Computed values

Within r2SCAN meta-GGA, SnSi₅C₆ in No. 156 is found to have a softest optical mode frequency at q = 0 (negative if unstable) of 94.84 1/cm and a mean high-frequency relative permittivity of 7.033.
Within PBE+D3(BJ), SnGeS₂Se₂ in No. 6 (+2.4% [001] uniaxial strain, lateral dimensions fixed) is found to have a softest optical mode frequency at q = 0 (negative if unstable) of 72.28 1/cm.
Within PBE+D3, Cd2Hg2S3Te in P3m1 is found to have a softest optical mode frequency at q = 0 (negative if unstable) of 18.32 1/cm.
Within r2SCAN meta-GGA, hexagonal CrSi₂ (+1.2% [0001] uniaxial strain) is found to have a softest optical mode frequency at q = 0 (negative if unstable) of 208.9 1/cm.
wurtzite InAs in No. 186 ((0001) plane strained biaxially by -1.5%) was studied in DFT (PBE), where its softest optical mode frequency at q = 0 (negative if unstable) equals 37.15 1/cm.
ordered Sn₀.₅Si₀.₅O₂ in No. 65 ((010) plane strained biaxially by -0.75%) was studied in DFT (PBEsol), where its softest optical mode frequency at q = 0 (negative if unstable) equals 120.1 1/cm and its mean high-frequency relative permittivity equals 4.016.
GeTa4C4Sn in P3m1 was studied in MACE-MPA-0 (machine-learned potential), where its softest optical mode frequency at q = 0 (negative if unstable) equals 35.99 1/cm.
Within vdW-DF-cx, CrSBr in No. 59 is found to have a softest optical mode frequency at q = 0 (negative if unstable) of 70.88 1/cm.